Simulation summary

SbSeI (P6_3mc) / SCAN+rVV10 / mean electron effective mass: 1.70 electron masses
ScIn4GaN6 (C2/m) / DFT-PBEsol / computed band gap: 0.49 eV